[DD-PBE0 on HSE06 geometries] β-Ga2O3 [C2/m], Sn on Ga's site next to a vacancy of Ga, charge 0, spin 1, on the Ga site with 4 O at a mean 1.84 Å and the Ga site with 4 O at a mean 1.84 Å, about C2h symmetry, nucleus: Ga with 4 O at 1.83 to 1.88 Å, 3.27 Å from the atom with the most spin, mean of 4 alike: ⁶⁹Ga quadrupolar coupling constant C_Q = 15.1 MHz, integrated spin magnetization in the atom's Voronoi volume = -0.001 electrons
[r2SCAN] amorphous Ga-Zn oxide (Ga:Zn = 1:2), 21 O atoms (those within 4 Å of the defect) at an O vacancy with one H 4.0 Å away (charge -1; as H on metal; the missing O was bonded to 1 Ga and 2 Zn; the metals nearest to the vacant site are Zn at 1.4 Å, Zn at 1.7 Å, Ga at 2.1 Å, Ga at 3.1 Å and Zn at 3.2 Å) (remark: not checked against measurements; a learned potential made the glass; metals trap two of the electrons, and in HSE06 such forms are almost never as stable as charge +1; without the cell's charged background, about 0.2 eV higher per unit of positive charge): mean initial-state chemical shift in O 1s binding energy with respect to the same sites in the defect-free host = 0.04 eV
[DD-PBE0 on HSE06 geometries] alpha-Al₂O₃, N–Y complex (N_O–Y_Al), charge 0, spin 1/2, about C1 symmetry, nucleus: Al with 5 O at 1.86 to 2.00 Å and 1 N at 1.88 Å, 1.88 Å from the atom with the most spin (remark: the isotropic part lacks core polarization): isotropic hyperfine parameter a for ²⁷Al = -30.6 MHz, ²⁷Al anisotropic hyperfine constant b (A∥ = a + 2b) = 0.65 MHz
[r²SCAN+rVV10//rev-vdW-DF2] reaction Ni(CH2CHCH2)(Cp)* → Ni(Cp)* + CH2CHCH2* on Si-terminated NiSi2(111) precovered with 5.2 CH2CHCH2 per nm², slab cell with a surface area of 1.15 nm² (remark: the same calculation in rev-vdW-DF2 missed its lab check on clean surfaces' barriers; the barrier may be too high, as the path starts above the reactants' lowest state; counts from the reactant's rearranged layer; the top may be too high, as its layer is in a higher form than the reactant's; the search may have missed a lower arrangement of the layer; the path may rise further; a lower path may have been missed; only an estimate, as no saddle converged): transition-state energy relative to the gas-phase reactant = 3.24 eV
[r²SCAN ΔSCF on r²SCAN+rVV10 geometries] uncovered (111) face of CoSi₂ with a terminal silicon–cobalt–silicon trilayer, surface Co atom (bonded to 7 Si, and to Al of the adsorbate; 0.5 Å below the adsorbate-free surface's top heavy atom) beside reacted AlMeCl2 (split into AlCl2 (on Co) and CH3 (on Si)), at a coverage of 0.91/nm² (remark: its lab check passed, but had no case like this; other products may be lower): ΔBE(Co 2p3/2) vs. the substrate peak = -0.05 eV, initial-state term of ΔE_B(Co 2p3/2) relative to the substrate line = 0.08 eV, relaxation contribution to the Co 2p3/2 chemical shift with respect to the substrate peak = -0.13 eV
[TASK] O vacancy with 2 N in place of 2 O beside it near the interface of orthorhombic HfO2(100) on amorphous SiO2, orthorhombic HfO₂ side, distance to interface 1 = 0.3 Å (remark: one site in one model; a metastable level in HSE06; includes a wider rearrangement of the stack; the same calculation in HSE06 missed its lab check): trap level E_t(+3/+2) referenced to E_V of orthorhombic HfO₂ = 1.36 eV
[r2SCAN] Si, S–H complex (S_Si–Hᵢ), most favourable atomic arrangement for each defect charge: ε(+/0) − E_v = 0.76 eV, shift per unit pressure of the (+1/0) defect level measured from the valence band edge, E_T − E_V = -6 meV/GPa, pressure coefficient of the energy separation from the (+1/0) level up to the CBM = -11 meV/GPa
[r2SCAN] Ti₅Si₃ [P6₃/mcm], V_Ti–C complex, lowest-energy Ti site, C coordinated by 5 Ti (remark: rough, from a coarse k-mesh): relaxation volume = 0.6 Å3
[r²SCAN+rVV10] orthorhombic (Pca2_1) Hf₀.₅Zr₀.₅O₂(001) ferroelectric capacitor with Ti-terminated TiN(111) electrodes at zero bias, 8 cation planes thick, ordered alloy, rock-salt TiN strained to fit the film, abrupt single-domain model, polarization counted from cubic fluorite, with Nb in place of the metal of the electrode's first plane at its top interface, polarized toward the top interface, at the interface that the polarization points toward (remark: not checked against measurements): Hf(film)–Nb(electrode) contacts per unit interface area = 15.1 per nm², d_min(Hf_film–Nb_electrode) = 2.91 Å, ⟨d⟩ of Hf(film)–Nb(electrode) contacts = 3.39 Å
[rev-vdW-DF2//r²SCAN+rVV10] AlN(101̄0) with NH₂ and H coadsorbed on all surface Al and N sites, respectively (one per site), reaction N-AlMe2* + NH2 → N-AlMe(CH2)* + NH3 (hydrogen abstraction by a radical; following N-H* + AlMe3 → N-AlMe2* + CH4; the grafted Al is bonded to one N and one NH2 of the surface), A_cell = 0.93 nm² (remark: not checked against measurements): E_ads before reaction (negative = bound) = -0.38 eV
[r2SCAN] bixbyite Sc₂O₃, Mg–vacancy complex (Mg_Sc–V_O), most favourable atomic arrangement for each defect charge (remark: not checked against measurements): ε(0/-) − E_v = 3.91 eV, shift per unit pressure of the (0/-1) defect level measured from the valence band edge, E_T − E_V = 5 meV/GPa, pressure coefficient of the energy separation from the (0/-1) level up to the CBM = 3 meV/GPa
[PBEsol] CuSbP₂S₆ monolayer isostructural with monolayer CuInP₂S₆, antipolar arrangement with alternate cell rows inverted, constrained to the polar-phase lattice (remark: not checked against measurements): energy difference ΔE vs. the polar structure = -12.2 meV per 10-atom cell
[rev-vdW-DF2] reaction cod* → cyclo[CCH2CH2CHCHCH2CH2CH]* + H* on Al/Cu-terminated θ-CuAl2(101), cod: 1,5-cyclooctadiene (remark: this method missed its lab check): E_a from the adsorbed reactant = 1.04 eV, transition-state energy relative to the gas-phase reactant = 0.38 eV
[PBEsol ΔSCF on r²SCAN+rVV10 geometries] hydroxylated (1̄11) surface of monoclinic HfO₂ with 2.3 terminal and 2.3 bridging OH groups per nm², Cl atom (in AlClHO; bonded to Al) of the adsorbed product of the step O-AlMeCl* + H2O → O-AlCl(OH)* + CH4 (earlier: AlMe2Cl monomer binds at O-H and loses Me as CH4), at a coverage of 0.76/nm² (remark: not checked against measurements; the product may have lower forms): Cl 2p3/2 chemical shift referenced to Cl bonded to Al in gas-phase DMAC (dimethylaluminum chloride) = -0.90 eV
[r²SCAN+rVV10] TiSi₂O₆ in non-crystalline form, reaction Si-O + H2O → Si-OH + H-O of one molecule with one Si-O bond, a single Si–O bond of 1.66 Å picked for a low-lying TS, where the attacked Si has 4 O neighbours and the leaving O has 1 Si and 1 Ti, inclined at 142° to the bond, in the reacted structure (remark: a learned potential made the glass; other bonds change too): partial charge of the attacked silicon from Bader analysis = 3.25 e, net atomic charge of the leaving O from Bader analysis = -1.20 e, net Bader charge on the reacting molecule's O = -1.46 e, Bader effective charge of the H atom that undergoes transfer = 0.68 e
[r2SCAN] amorphous ternary oxide containing gallium and zinc in a mole ratio of 5 to 1, O atom (neighbours Ga at 1.82 Å (which has 3 O), Ga at 1.91 Å (5 O), Zn at 1.97 Å (5 O); 2.67 Å from the defect) at an O vacancy with one H 2.5 Å away (charge 0; as H on metal; the missing O was bonded to 2 Ga and 1 Zn; the metals nearest to the vacant site are Ga at 1.7 Å, Ga at 1.8 Å, Zn at 2.4 Å, Ga at 2.9 Å and Ga at 3.1 Å) (remark: not checked against measurements; a learned potential made the glass; this form is never the stable one in HSE06): ¹⁷O isotropic hfcc = -27.8 MHz, smallest-magnitude principal value of the ¹⁷O hyperfine tensor = -14.8 MHz, intermediate-magnitude principal component of the oxygen-17 hyperfine interaction = -15.5 MHz, principal ¹⁷O hyperfine coupling constant of largest magnitude = -53.1 MHz
[optB88-vdW//rev-vdW-DF2] SiH₄* → SiH₃* + H* on Ni/Si-terminated NiSi(111) with 1.7 preadsorbed CH₂CHCH₂ per nm², slab cell with a surface area of 1.16 nm² (remark: the same calculation in rev-vdW-DF2 missed its lab check on clean surfaces' barriers; it may split as it lands): E_a from the adsorbed reactant = 0.16 eV
[HSE06+D3(BJ)//r²SCAN+rVV10] isolated Ag adatom on the bare InAs(110) surface (remark: the same calculation in r2SCAN+rVV10 missed its lab check on metal adatoms): adsorption energy relative to the free atom (negative = bound) = -1.735 eV
[harmonic transition-state theory on optB88-vdW//rev-vdW-DF2] surface reaction RuCl₄* + Al* ⟶ RuCl₃* + AlCl* over Al-terminated RuAl(100) with 14.9 nm⁻² of preadsorbed Al, slab cell with a surface area of 1.07 nm² (remark: the same calculation in rev-vdW-DF2 missed its lab check on clean surfaces' barriers; an adsorbed state may be short-lived; the layer is metastable; the barrier may be too low, as DFT didn't follow the whole path; only an estimate, as no saddle converged; may be too fast, as any rise to the separated fragments isn't counted; further bonds break past the saddle): log10(k_f/s⁻¹) at 200 °C, per site at unit coverages = 5.8, log10(k_f/s⁻¹) at 300 °C, per site at unit coverages = 7.1, log10(k_f/s⁻¹) at 400 °C, per site at unit coverages = 8.0
[r²SCAN+rVV10] a shorted capacitor of wurtzite Al0.67Sc0.33N (0001) between Ir-ended IrAl(001) electrodes, 8 cation planes thick, ordered alloy with zigzag chains of the rarer cation, CsCl-type IrAl strained to fit the film, abrupt single-domain model, polarized from bottom to top, with one N moved from the film's outermost layer into the electrode at the bottom interface, one per 83 Å², neutral cell, planes counted from the interface that the polarization points away from (remark: not checked against measurements; the electrode is strained by up to 5.7%): g(E_F) for cation layer 7 = 0.016 per eV per cation, g(E_F) for cation layer 8 = 0.040 per eV per cation
[RPBE on r²SCAN geometries] TaB₂ [P6/mmm], Mo interstitial migration (remark: not checked against measurements): migration energy in the (001) plane = 2.60 eV, upper bound on the migration barrier for three-dimensional diffusion = 3.11 eV, highest saddle-point energy along the Mo diffusion path relative to bulk Mo = 11.48 eV, ΔE (true interstitial − most stable form, on a host atom's site) = 1.70 eV, E_m for the direct interstitial mechanism, solute never residing on a host site = 1.29 eV
[r²SCAN+rVV10] amorphous Si4O5N2, reaction Si-N + HCl → Si-Cl + H-N of one molecule with one Si-N bond, at one 1.73 Å bond picked as typical, with the attacked Si bonded to 2 O and 2 N, and the leaving N to 3 Si at angles of 123° and 125° to the bond, in the product (remark: a learned potential made the glass; the attacked bond doesn't fully break): partial charge of the attacked silicon from Bader analysis = 3.14 e, net atomic charge of the leaving N from Bader analysis = -1.98 e, net Bader charge on the reacting molecule's Cl = -0.74 e, Bader effective charge of the H atom that undergoes transfer = 0.43 e
[rev-vdW-DF2] Al adatom on bare WC(0001), W-terminated (remark: the same calculation in r2SCAN+rVV10 missed its lab check on metal adatoms): adsorption energy relative to the free atom (negative = bound) = -3.194 eV
[rev-vdW-DF2] clean gold (111) surface, ordered monolayer of the sulfonic acid C12H26O3S (R-SO3H → RSO3* + ½ H2, R = dodecyl), 3.92 molecules per square nanometre, with 2 in the computational cell (remark: this kind of calculation missed its lab check; without the herringbone reconstruction): z_max(molecules) − z_max(uncoated surface), excluding H atoms = 13.8 Å